DFT results

Task: estimate the LDA result for Pd2Al (space group I4/mcm) (remark: doubtful: it includes the strain energy of another functional's geometry).
Answer: energy of formation -0.67 eV per atom

Q: What does SCAN give for W6SnPb (space group Pm-3) (periodic 1/1 multilayer)?
A: The density of states within about 0.4 eV of the Fermi level is 0.510 states/eV per atom.

Task: estimate the PBEsol result for Nb5Ru (space group C2/m).
Answer: volume 16.7 Å³ per atom

Q: What does r2SCAN give for AgAuGeO2 (space group C2/c)?
A: The lattice constant a is 7.887 Å, the lattice constant b is 9.098 Å, the lattice constant c is 5.657 Å, the density is 8.506 g/cm³, the mean distance to the nearest neighbour is 1.997 Å and the β of the conventional cell is 128.0 °.